{"formula": "ordered In0.5Ga0.5As", "sg": "P-4m2, tetragonal", "case": "(100) slab, thickness t = 10.4 Å", "experiment": "In0.5Ga0.5As (alloy, F-43m): band gap 0.72 eV (polycrystal, 300 K, direct, n = 5e16 to 2.5e18 cm-3, photoconductivity)", "xc": "HISS", "theoretical E_g (direct) [eV]": 1.597}